At the r²SCAN+rVV10 level, AlWReO8 [P3m1] shows a closest Re–O contact distance of 1.70 angstrom, a closest W–O contact distance of 1.74 angstrom and a closest Al–O contact distance of 1.81 angstrom.
According to r²SCAN+rVV10 shifted to the HSE06 gap, PuSeBr [No. 59] has a theoretical onset energy in excess of the band gap E_g of 0.30 eV, an absorption threshold for vertical transitions at α = 10 μm⁻¹ of 3.10 eV, an α at 589 nm (direct transitions only) of 0.00 per μm and a theoretical maximum power conversion efficiency of a 0.5 μm thick solar cell from direct absorption of 8.8 %.
At the r²SCAN+SOC level, NaSr2BiS4 [No. 74] shows a VB spin splitting of 0.00 meV, a k-linear spin-splitting coefficient of the valence band of 0.00 eV Å, a spin-splitting energy ΔE (CB) of 0.00 meV and a conduction band spin splitting parameter α_c of 0.00 eV Å.
According to r²SCAN, AuIn [Cmcm] has an Au 5d partial density of states at the Fermi level per eV per Au atom of 0.064, an In 5s partial density of states at the Fermi level per eV per In atom of 0.11 and an In 5p partial density of states at the Fermi level per eV per In atom of 0.29.
At the r²SCAN+rVV10 level, GaAl2Sb3 [No. 9] shows a theoretical energy gap of 1.27 eV.
At the r²SCAN shifted to the HSE06 gap level, Ba2V2O7 [P-1] shows an index of refraction at 589 nm for light polarized 41° from the c-axis of 1.93, a 589 nm refractive index along an indicatrix axis inclined at 42° to b of 1.96 and an index of refraction at 589 nm for light polarized 49° from the c-axis of 1.99.
According to r²SCAN+rVV10, Sr8Bi5As [No. 82] has a bulk modulus K of 34 GPa.
According to r²SCAN, La3NiAu [No. 12] has an occupation n_5d per Au atom of 9.5 and a band center ε_5d − E_F of occupied Au states of -4.91 eV.
According to r²SCAN, Pb(HF2)2 [No. 70] has a closest H–F contact distance of 1.14 angstrom and a closest Pb–F contact distance of 2.55 angstrom.
At the r²SCAN+U level, CuFe2H2As2O10 [No. 2] shows a magnetic moment of 0.00 μB/atom.
According to r²SCAN, Sr3LaCu2O8 [No. 38] has an imaginary part of the dielectric constant due to interband transitions at 3 eV of 1.5 and an imaginary part of the dielectric constant due to interband transitions at 5 eV of 0.30.
According to r²SCAN+U+rVV10, CrV3O10 [No. 115] has a bulk modulus K of 72 GPa.
According to r²SCAN+rVV10, Ba2Sn3Sb6 [Pnma] has a closest Sn–Sb contact distance of 2.81 angstrom, a Sb–Sb nearest-neighbor distance of 2.91 angstrom and a closest Ba–Sb contact distance of 3.51 angstrom.
According to r²SCAN, NiIr4In5 [No. 123] has a formation energy of -0.14 eV atom⁻¹.
At the r²SCAN+U level, FrMnVF6 [No. 74] shows a magnetic moment of 0.00 μB/atom.
At the r²SCAN+rVV10 shifted to the HSE06 gap level, Rb2SrCl4 [No. 55] shows a long-wavelength refractive index of 1.58, an electronic part of the relative permittivity (ε_el) of 2.50, a refractive index at 589 nm of 1.60, a long-wavelength birefringence of 0.008, an optical birefringence at 589 nm of 0.008 and an Abbe coefficient of 50.
According to r²SCAN, CaAlO(BO3) [No. 37] has a splitting of the top two valence bands of 0.00 eV.
At the r²SCAN level, CaLaNi4In2 [No. 25] shows an electronic density of states at the Fermi level N(E_F) of 0.71 per eV per atom.
According to r²SCAN+U, TlW2MoO8 [No. 164] has an occupation n_6s per Tl atom of 1.9, an occupied Tl 6s band center relative to the valence band maximum of -3.41 eV, an occupation n_6p per Tl atom of 0.4, an occupied Tl 6p band center relative to the valence band maximum of -4.11 eV, an occupation n_5d per W atom of 3.1 and an occupied W 5d band center relative to the valence band maximum of -5.13 eV.
According to r²SCAN+SOC, Ti3Mo [No. 225] has an orbital magnetic moment of molybdenum with spins along the a axis of -0.006 Bohr magnetons.
According to r²SCAN, CaPtAs [No. 109] has an electric field gradient V_zz at Ca of 0.39 ×10²¹ V/m², an EFG asymmetry parameter η at the Ca site of 0.13, an abs(C_Q) for Ca of 0.386 MHz, a highest Ca NQR frequency of 0.083 MHz, an electric field gradient V_zz at As of -3.91 ×10²¹ V/m² and an EFG asymmetry parameter η at the As site of 0.41.
At the r²SCAN level, Y2RhSi3 [No. 69] shows a reflectance (λ = 450 nm) of 44 %, a reflectance (λ = 550 nm) of 44 %, a reflectance (λ = 633 nm) of 49 % and a reflectance (λ = 650 nm) of 49 %.
At the r²SCAN shifted to the HSE06 gap level, BiInTa2O8 [No. 2] shows a 589 nm refractive index along an indicatrix axis inclined at 15° to b of 2.25, an index of refraction at 589 nm for light polarized 25° from the c-axis of 2.28 and a RI at 589 nm (almost normal to the bc plane) of 2.33.
According to r²SCAN, Li3EuMnN3 [No. 148] has an occupation n_2p per N atom of 4.3 and an occupied N 2p band center relative to the valence band maximum of -3.82 eV.